Calculated properties

[HSE06@PBE] BaCO3 (barium carbonate) in #62, (0 0 1) surface, slab thickness = 8.9 Å: E_vac − E_CBM = 0.6 eV